Crystal & Symmetry & Case & Functional & Remark & top zone-centre optical mode [cm⁻¹] \\
\hline
CrN$_2$ & P6$_3$/mmc & - & r2SCAN & without LO-TO splitting & 1203 \\
Pb$_4$Cd$_2$Se$_5$Te & P-3m1 & +0.75% (0001) biaxial strain & r2SCAN & without LO-TO splitting & 153 \\